DFT results

crystal  case  functional  remark  result
bixbyite In2O3  O_i-Si_In, charge +2, spin 1/2, on the In site with 6 O at a mean 2.19 Å, about C1 symmetry, nucleus: In with 6 O at 2.10 to 2.31 Å, 3.22 Å from the atom with the most spin  r2SCAN on HSE06 geometries  the isotropic part lacks core polarization  A_iso(¹¹⁵In) -34.3 MHz; ¹¹⁵In anisotropic HF coupling A_aniso (A∥ = A_iso + 2A_aniso) 1.96 MHz
reaction Ru(tmm)(CO)3(g) + 3 H2(g) → Ru(s) + C2H4(g) + 3 CO(g) + 2 CH4(g)  tmm: trimethylenemethane  ωB97M-V with measured sublimation enthalpies  this method missed its lab check  ΔH_298K for the reaction -1.03 eV
O vacancy occupied by two H in amorphous In-Ga-Zn oxide with In:Ga:Zn = 1:4:1  mean value over the sites  DD-PBE0  a learned potential made the glass; not checked against measurements  vacancy-filling energy per H relative to H2 gas, with charge 0 empty and 0 filled and the Fermi energy at the conduction-band minimum (negative if favorable) 0.12 eV; vacancy-filling energy per H relative to H2 gas, with charge +2 empty and 0 filled and the Fermi energy at the conduction-band minimum (negative if favorable) -0.61 eV
gaseous IrF4⁺  triplet, cation of: iridium tetrafluoride  B2GP-PLYP-D3(BJ)//ωB97X-D3(BJ)  a ground state's spin is unsure  quintet–triplet electronic energy gap (E_Q − E_T) 0.28 eV; ΔE(triplet → singlet) excluding zero-point energy 0.41 eV
elementary step BCl2* + * → BCl* + Cl* on Co(0001)  -  rev-vdW-DF2  not checked against measurements  reaction energy with each species adsorbed separately -0.94 eV
clean a-InGaZnO4 slab  O atom (bonded to Ru, and to Ga of the surface) of intact adsorbed RuO4, 0.86 nm⁻² coverage  HSE06 ΔSCF on r2SCAN+rVV10 geometries  its lab check passed, but had no case like this; one small patch, and a learned potential made the glass; less sure, as electrons probably drifted into a level that the hole pulls down  O 1s core-level binding energy (CLBE, from the surface's pre-adsorption vacuum level, aligned to one measured peak) 536.80 eV; ΔE_B(O 1s) relative to the substrate line 0.76 eV
MoOClBr⁺ formation from gas-phase MoO2ClBr (e⁻ + MoO2ClBr → MoOClBr⁺ + O + 2e⁻)  -  B2GP-PLYP-D3(BJ)//ωB97X-D3(BJ)  not checked against measurements  thermochemical reaction threshold ΔE(0 K) 15.27 eV
hexafluoroacetylacetone (enol) adsorbed on TiN(111), with a full layer of O in the places of the next N, and H on one O in three  molecularly adsorbed at 1.08 per nm²  r2SCAN+rVV10  not checked against measurements; an idealized termination; a bond of the surface opens  binding energy to the surface (negative if bound) -1.33 eV
otherwise H-passivated Si(110) surface  reaction Ge2H5* → GeH* + GeH4(g) (elimination from an adsorbed fragment; the group's GeH3 leaves with one of its own H atoms) at two bonded surface atoms (Ge-Ge2H5 and Ge-H), 1.25 nm² simulation cell  ωB97M-V//r2SCAN+rVV10 with a CCSD(T) cluster correction  not checked against measurements  reaction energy to the separated products 1.71 eV
hydroxylated α-cristobalite SiO2(101) with 4.9 single silanols per nm²  reaction O-H* + SiH2I2 → O-SiH2I* + HI (first ligand exchange), 1.63 nm² simulation cell  r2SCAN+rVV10  -  change in activation energy on including ZPE, with the adsorbed state as the initial state 0.02 eV; ZPE correction to the apparent activation barrier, measured from the separated reactants 0.04 eV; zero-point energy correction to the adsorption energy before reaction 0.01 eV; difference in zero-point energy between the separated products and the separated reactants (products minus reactants) -0.11 eV
monoclinic HfO2  point defect Mo_Hf, charge 0, spin 1, about C1 symmetry, nucleus: Hf with 7 O at 2.04 to 2.24 Å, 3.41 Å from the atom with the most spin  r2SCAN on HSE06 geometries  -  Voronoi spin population of the atom 0.002 electrons
isolated silver adatom at an A step on Ag(111)  -  transition-state theory on RPBE with r2SCAN+rVV10's prefactor  the same calculation in r2SCAN+rVV10 missed its lab check on barriers  hopping rate per path for step descent at 25 °C 1e+07 s⁻¹; hopping rate per path for step descent at 100 °C 1.1e+08 s⁻¹; hopping rate per path for step descent at 250 °C 1.7e+09 s⁻¹; hopping rate per path for step descent at 400 °C 7.5e+09 s⁻¹
A-type La2O3  point defect C_O, most stable geometry for each charge state  DD-r2SCAN  not checked against measurements  relaxation volume for q = -1, E_F at the VBM 9.2 Å3; relaxation volume ΔV_rel of the -1 charge state, Fermi energy at the conduction band edge 8.7 Å3
gas-phase dissociation SeMe(NHMe) → Se(NHMe) + CH3  -  ωB97M-V//ωB97X-D3(BJ)  not checked against measurements  dissociation energy at 0 K 2.26 eV
N2/NbSi2(10-12) (Si-terminated)  -  optB88-vdW//rev-vdW-DF2  the same calculation in rev-vdW-DF2 missed its lab check  ΔE_ads (negative for stable adsorption) -0.44 eV; formation energy ΔE_f with respect to gaseous NH3 and H2 1.11 eV
fluorinated α-Al2O3(0001), with 15.3 bridging F per nm²  etch step *AlF3 + HCl(g) → *AlF3-Cl + H (on 1 O) (HCl splitting its H-Cl bond), in-plane supercell area: 1.37 nm2  r2SCAN+rVV10  -  ZPE(TS) − ZPE(adsorbed state) -0.02 eV; zero-point vibrational energy correction to the TS energy, with separated reactants as the zero of energy 0.01 eV; zero-point correction to the adsorption energy before reaction 0.02 eV